First-principles data

Compound  Space group  Case  Method  r²SCAN adsorption energy E_ads of molecularly adsorbed H2 [eV]
MgZn3O4  Pmn21  (010) surface  DFT (r2SCAN)  -0.15
Sc2Co5B4(1 0 0) slab  Pbam  -  DFT (r2SCAN)  -0.28
Ca2TiO4  P4122  (110) surface  DFT (r2SCAN)  -0.15
Sc9Sb5O5(0 0 1) slab  P4/n  -  DFT (r2SCAN)  -0.17
MgHf4N5  I4/m  (310) surface  DFT (r2SCAN)  -0.11
Sc4AsS3(01-18) slab  R-3m  -  DFT (r2SCAN)  -0.15
lithium scandate(0 0 1) slab  I41/amd  -  DFT (r2SCAN)  -0.10
ZnInGeAs3(1 1 0) slab  I-42d  -  DFT (r2SCAN)  -0.05
Ti2NbO6(1 0 0) slab  P42/mnm  -  DFT (r2SCAN)  -0.12
Ti5Nb3(0 0 1) slab  Pmm2  -  DFT (r2SCAN)  -0.26
YPS(1 0 0) slab  Pnma  -  DFT (r2SCAN)  -0.18
HgIn2S4  Fd-3m  (310) surface  DFT (r2SCAN)  -0.06
Y3Ni2Ga9(0 1 1) slab  Immm  -  DFT (r2SCAN)  -0.23
CaNb3O6(1 1 0) slab  Immm  -  DFT (r2SCAN)  -0.15
LiSr2Ga7  C222  (011) surface  DFT (r2SCAN)  -0.09
PuSi2  P6/mmm  (10-11) surface  DFT (r2SCAN)  -0.18